Calculated properties

| Formula | Symmetry | System | Method | Remark | Result |
|---|---|---|---|---|---|
| PdS2O5 | C2/c | -1.2% biaxial strain in the (010) plane | r2SCANh | - | calculated direct band gap 1.878 eV |
| Al2YInN4 | P3m1 | -3% biaxial strain in the (0001) plane | hybrid DFT (HSE06) | - | calculated direct band gap 2.380 eV |
| C36H32O4 | P-1 | at 1 GPa | HSE06+D3(BJ) | - | calculated direct band gap 4.212 eV |
| SnInAlMgO6 | R3 | - | PBE0 | - | calculated direct band gap 5.235 eV |
| Tl3SeO4F | I4/mcm | - | CAM-B3LYP | - | calculated direct band gap 7.113 eV |
| Mo2O2ICl7 | P1 | at 0.5 GPa | hybrid DFT (HSE06) | - | calculated direct band gap 1.226 eV |
| TaLaO4 | I41/a | - | hybrid DFT (HSE06) | - | calculated direct band gap 6.503 eV |
| Ge6SnTe8 | R-3 | - | r2SCAN0 | - | calculated direct band gap 1.150 eV |
| Al4Au3AgO8 | R-3m | - | hybrid DFT (HSE06) | - | calculated direct band gap 1.984 eV; hole eff. mass (directional harmonic avg.) 0.366 m0; shear modulus (VRH average) 77.71 GPa; VRH-averaged elastic modulus E 204.6 GPa; elastic modulus C11 319.6 GPa; elastic modulus C12 96.61 GPa |
| B6As5Sb | Cm | +2% biaxial strain in the (001) plane, other dimensions held | hybrid DFT (HSE06) | - | calculated direct band gap 1.726 eV; strain energy E_s 12.04 meV per atom; mean in-plane stress σ_∥ (positive = tensile) 6.462 GPa |
| SrSiVBiO8 | P3 | - | mBEEF | - | calculated direct band gap 1.951 eV |
| TiSiO4 | I41/a | +3% uniaxial strain along [110] | GW (G0W0 from r2SCAN) | - | calculated direct band gap 4.043 eV |
| VInO4 | I41/a | on the lattice of ScVO4 | SCAN+rVV10 | - | calculated direct band gap 2.121 eV |
| Cs2SCl4Br2 | I4/mmm | - | DD-RSH-CAM | - | calculated direct band gap 4.123 eV |
| GeBiSe3 | R-3 | - | HSE06+D3 | doubtful: two programs disagree under rev-vdW-DF2 | calculated direct band gap 1.059 eV |
| Sn2LiCl5 | P1 | +2% biaxial strain in the (001) plane | hybrid DFT (HSE06) | - | calculated direct band gap 3.370 eV |
| ZrS2 | Pca21 | - | r2SCAN0 | - | calculated direct band gap 2.908 eV |
| AlGaPSb | Pmc21 | - | hybrid DFT (HSE06) | - | calculated direct band gap 0.922 eV |
| VAg3Te4 | P-43m | - | r2SCAN+SOC | - | calculated direct band gap 0.836 eV |
| AcCsS2 | P63/mmc | - | HSEsol | - | calculated direct band gap 3.608 eV |
| AuCl3 | P21/c | -1.5% uniaxial strain along [100] | HSEsol | - | calculated direct band gap 2.636 eV |
| Nb2PbO2F8 | P-1 | - | DSH | - | calculated direct band gap 7.838 eV |
| CaLaCuS3 | Cmcm | - | hybrid DFT (HSE06) | - | calculated direct band gap 2.481 eV |
| AuBa2O2F | R-3m | - | TASK | - | calculated direct band gap 3.646 eV |